[revPBE] TiW (Cmmm), +2% biaxial strain in the (001) plane: frequency of the lowest Γ-point optical mode (negative values denote imaginary frequencies) = 147.0 cm⁻¹
[PET-OMat-S (machine-learned potential)] La3BiAl2O9 (P4/mmm): V/N = 13.4 Å³/atom